DFT results

SevenNet-l3i5 (machine-learned potential) gives W8Pt (I4/mmm) a bulk modulus of 289 GPa.

DFT-PBEsol predicts that NbTaN (P4/nmm, no. 129) has a bulk modulus of 276 GPa.